First-principles data

## scandium bismuth sulfide (ScBiS3) (R3c, no. 161), ε_biax = +1% in the (0001) plane
PET-OMAD-S (machine-learned potential) results
strain energy per atom: 1.347 meV per atom
mean in-plane stress (negative in compression): 0.928 GPa

## strontium lead molybdenum oxide (SrPbMo2O8) (I-4, no. 82), uniaxial [001] strain of +1.6%
r²SCAN results
strain energy per atom: 0.761 meV per atom
longitudinal stress in uniaxial tension (+) or compression (−): 1.192 GPa

## intermetallic TiPt8 (I4/mmm, no. 139), uniaxial [110] strain of -3%
MEAM (force field) results
strain energy per atom: 6.265 meV per atom
longitudinal stress in uniaxial tension (+) or compression (−): -4.187 GPa

## LiH2I (P21/m, no. 11), ε_biax = +1.5% in the (001) plane
PET-MAD-S 1.6+D3(BJ) (machine-learned potential) results
strain energy per atom: 1.041 meV per atom
mean in-plane stress (negative in compression): 0.557 GPa

## lanthanum yttrium oxide (La7YO12) (Pm, no. 6), ε_biax = -1.6% in the (001) plane
PET-OMat-S (machine-learned potential) results
strain energy per atom: 4.850 meV per atom
mean in-plane stress (negative in compression): -3.151 GPa

## beryllium silver tin selenide (BeAg2SnSe4) (I-42m, no. 121), ε_biax = +1% in the (001) plane
r²SCAN results
strain energy per atom: 0.927 meV per atom
mean in-plane stress (negative in compression): 0.621 GPa

## iron cobalt boride (FeCoB2) (Amm2, no. 38), under biaxial strain of +3% in the (100) plane, other dimensions fixed
PET-OMat-S (machine-learned potential) results
strain energy per atom: 24.74 meV per atom
mean in-plane stress (negative in compression): 15.57 GPa

## lead zirconium titanium oxide (Pb3ZrTi2O9) (Pm, no. 6), uniaxial [001] strain of +1.6%
PBEsol results
strain energy per atom: 1.377 meV per atom
longitudinal stress in uniaxial tension (+) or compression (−): 2.076 GPa